According to r²SCAN+rVV10, Zn4TeSe3 (#215) has an orientation-averaged linear expansion coefficient α(300 K) of 7.8 ×10⁻⁶ K⁻¹, a mean coefficient of linear thermal expansion from 300 to 1000 K of 8.2 ×10⁻⁶ K⁻¹, a full-QHA average linear expansion coefficient α at 300 K of 8.1 ×10⁻⁶ K⁻¹, a mode-averaged Grüneisen parameter ⟨γ⟩ at T = 300 K of 0.88, an isochoric temperature derivative of pressure at 300 K of 1.5 MPa/K and a zero-point volume expansion of 0.39 % of volume. According to DFT (r2SCAN), eta2-AlCu (#12) has an orientation-averaged linear expansion coefficient α(300 K) of 13.0 ×10⁻⁶ K⁻¹, a mean coefficient of linear thermal expansion from 300 to 1000 K of 13.9 ×10⁻⁶ K⁻¹, a full-QHA average linear expansion coefficient α at 300 K of 13.8 ×10⁻⁶ K⁻¹, a mode-averaged Grüneisen parameter ⟨γ⟩ at T = 300 K of 1.74, an isochoric temperature derivative of pressure at 300 K of 4.8 MPa/K and a zero-point volume expansion of 0.65 % of volume. In the lab, AlCu (C2/m) shows a linear thermal expansion coefficient of 11.9 10⁻⁶/K. At the DFT (r2SCAN) level, tau-Co20Ti3B6 shows an orientation-averaged linear expansion coefficient α(300 K) of 9.2 ×10⁻⁶ K⁻¹, a mean coefficient of linear thermal expansion from 300 to 1000 K of 10.3 ×10⁻⁶ K⁻¹, a full-QHA average linear expansion coefficient α at 300 K of 9.6 ×10⁻⁶ K⁻¹, a mode-averaged Grüneisen parameter ⟨γ⟩ at T = 300 K of 1.71, an isochoric temperature derivative of pressure at 300 K of 6.2 MPa/K and a zero-point volume expansion of 0.68 % of volume. According to DFT (r2SCAN), Al3GaO6 (#148) has an orientation-averaged linear expansion coefficient α(300 K) of 5.9 ×10⁻⁶ K⁻¹, a mean coefficient of linear thermal expansion from 300 to 1000 K of 7.9 ×10⁻⁶ K⁻¹, a full-QHA average linear expansion coefficient α at 300 K of 6.0 ×10⁻⁶ K⁻¹, a mode-averaged Grüneisen parameter ⟨γ⟩ at T = 300 K of 1.38, an isochoric temperature derivative of pressure at 300 K of 4.3 MPa/K and a zero-point volume expansion of 0.90 % of volume. According to DFT (r2SCAN), Co21Ge2B6 (#225) has an orientation-averaged linear expansion coefficient α(300 K) of 12.3 ×10⁻⁶ K⁻¹, a mean coefficient of linear thermal expansion from 300 to 1000 K of 13.9 ×10⁻⁶ K⁻¹, a full-QHA average linear expansion coefficient α at 300 K of 13.2 ×10⁻⁶ K⁻¹, an electronic thermal expansion coefficient αel of 0.3 ×10⁻⁶ K⁻¹, a mode-averaged Grüneisen parameter ⟨γ⟩ at T = 300 K of 2.22 and an isochoric temperature derivative of pressure at 300 K of 8.3 MPa/K. At the DFT (r2SCAN) level, CaFe2O4-type Gd2BaO4 shows an orientation-averaged linear expansion coefficient α(300 K) of 10.1 ×10⁻⁶ K⁻¹, a mean coefficient of linear thermal expansion from 300 to 1000 K of 11.0 ×10⁻⁶ K⁻¹, a full-QHA average linear expansion coefficient α at 300 K of 10.6 ×10⁻⁶ K⁻¹, a mode-averaged Grüneisen parameter ⟨γ⟩ at T = 300 K of 1.55, an isochoric temperature derivative of pressure at 300 K of 3.4 MPa/K and a zero-point volume expansion of 0.56 % of volume. At the DFT (r2SCAN) level, AlTi3C2 MAX phase shows an orientation-averaged linear expansion coefficient α(300 K) of 6.5 ×10⁻⁶ K⁻¹, a mean coefficient of linear thermal expansion from 300 to 1000 K of 7.8 ×10⁻⁶ K⁻¹, a full-QHA average linear expansion coefficient α at 300 K of 6.7 ×10⁻⁶ K⁻¹, an electronic thermal expansion coefficient αel of 0.1 ×10⁻⁶ K⁻¹, a mode-averaged Grüneisen parameter ⟨γ⟩ at T = 300 K of 1.30 and an isochoric temperature derivative of pressure at 300 K of 3.2 MPa/K. Experiment gives it a linear thermal expansion coefficient of 9 10⁻⁶/K (hexagonal, 293 to 1473 K). At the DFT (r2SCAN) level, spinel Ga2ZnO4 (#227) shows an orientation-averaged linear expansion coefficient α(300 K) of 6.7 ×10⁻⁶ K⁻¹, a mean coefficient of linear thermal expansion from 300 to 1000 K of 8.3 ×10⁻⁶ K⁻¹, a full-QHA average linear expansion coefficient α at 300 K of 6.9 ×10⁻⁶ K⁻¹, a mode-averaged Grüneisen parameter ⟨γ⟩ at T = 300 K of 1.28, an isochoric temperature derivative of pressure at 300 K of 3.9 MPa/K and a zero-point volume expansion of 0.77 % of volume. According to r²SCAN+rVV10, stannite CdCu2SiTe4 (#121) has an orientation-averaged linear expansion coefficient α(300 K) of 8.6 ×10⁻⁶ K⁻¹, a mean coefficient of linear thermal expansion from 300 to 1000 K of 9.1 ×10⁻⁶ K⁻¹, a full-QHA average linear expansion coefficient α at 300 K of 9.1 ×10⁻⁶ K⁻¹, a mode-averaged Grüneisen parameter ⟨γ⟩ at T = 300 K of 1.01, an isochoric temperature derivative of pressure at 300 K of 1.4 MPa/K and a zero-point volume expansion of 0.39 % of volume. At the DFT (r2SCAN) level, LiNbO3-type TiZnO3 (#161) shows an orientation-averaged linear expansion coefficient α(300 K) of 7.8 ×10⁻⁶ K⁻¹, a mean coefficient of linear thermal expansion from 300 to 1000 K of 9.1 ×10⁻⁶ K⁻¹, a full-QHA average linear expansion coefficient α at 300 K of 8.1 ×10⁻⁶ K⁻¹, a mode-averaged Grüneisen parameter ⟨γ⟩ at T = 300 K of 1.40, an isochoric temperature derivative of pressure at 300 K of 4.4 MPa/K and a zero-point volume expansion of 0.68 % of volume. At the r²SCAN+U level, Ba3NiNb2O9 (P-3m1) shows an orientation-averaged linear expansion coefficient α(300 K) of 10.1 ×10⁻⁶ K⁻¹, a mean coefficient of linear thermal expansion from 300 to 1000 K of 11.2 ×10⁻⁶ K⁻¹, a full-QHA average linear expansion coefficient α at 300 K of 10.7 ×10⁻⁶ K⁻¹, a mode-averaged Grüneisen parameter ⟨γ⟩ at T = 300 K of 1.78, an isochoric temperature derivative of pressure at 300 K of 4.4 MPa/K and a zero-point volume expansion of 0.65 % of volume. At the DFT (r2SCAN) level, La2Zn6Ge3 (P-62m) shows an orientation-averaged linear expansion coefficient α(300 K) of 16.6 ×10⁻⁶ K⁻¹, a full-QHA average linear expansion coefficient α at 300 K of 18.3 ×10⁻⁶ K⁻¹, an electronic thermal expansion coefficient αel of 0.1 ×10⁻⁶ K⁻¹, a mode-averaged Grüneisen parameter ⟨γ⟩ at T = 300 K of 1.92, an isochoric temperature derivative of pressure at 300 K of 4.0 MPa/K and a zero-point volume expansion of 0.47 % of volume. According to DFT (r2SCAN), Hf5Te4 (#87) has an orientation-averaged linear expansion coefficient α(300 K) of 11.0 ×10⁻⁶ K⁻¹, a mean coefficient of linear thermal expansion from 300 to 1000 K of 11.3 ×10⁻⁶ K⁻¹, a full-QHA average linear expansion coefficient α at 300 K of 11.7 ×10⁻⁶ K⁻¹, an electronic thermal expansion coefficient αel of 0.1 ×10⁻⁶ K⁻¹, a mode-averaged Grüneisen parameter ⟨γ⟩ at T = 300 K of 1.62 and an isochoric temperature derivative of pressure at 300 K of 2.7 MPa/K. At the DFT (r2SCAN) level, cubic CoSe2 (#205) shows an orientation-averaged linear expansion coefficient α(300 K) of 12.8 ×10⁻⁶ K⁻¹, a mean coefficient of linear thermal expansion from 300 to 1000 K of 13.3 ×10⁻⁶ K⁻¹, a full-QHA average linear expansion coefficient α at 300 K of 13.6 ×10⁻⁶ K⁻¹, an electronic thermal expansion coefficient αel of -0.1 ×10⁻⁶ K⁻¹, a mode-averaged Grüneisen parameter ⟨γ⟩ at T = 300 K of 1.49 and an isochoric temperature derivative of pressure at 300 K of 3.4 MPa/K. At the DFT (r2SCAN) level, Co20Al3B6 (Fm-3m) shows an orientation-averaged linear expansion coefficient α(300 K) of 12.3 ×10⁻⁶ K⁻¹, a mean coefficient of linear thermal expansion from 300 to 1000 K of 14.1 ×10⁻⁶ K⁻¹, a full-QHA average linear expansion coefficient α at 300 K of 13.2 ×10⁻⁶ K⁻¹, an electronic thermal expansion coefficient αel of 0.3 ×10⁻⁶ K⁻¹, a mode-averaged Grüneisen parameter ⟨γ⟩ at T = 300 K of 2.19 and an isochoric temperature derivative of pressure at 300 K of 8.1 MPa/K. At the DFT (r2SCAN) level, MgB9N (#166) shows an orientation-averaged linear expansion coefficient α(300 K) of 4.3 ×10⁻⁶ K⁻¹, a mean coefficient of linear thermal expansion from 300 to 1000 K of 6.9 ×10⁻⁶ K⁻¹, a full-QHA average linear expansion coefficient α at 300 K of 4.4 ×10⁻⁶ K⁻¹, a mode-averaged Grüneisen parameter ⟨γ⟩ at T = 300 K of 1.11, an isochoric temperature derivative of pressure at 300 K of 2.7 MPa/K and a zero-point volume expansion of 1.24 % of volume.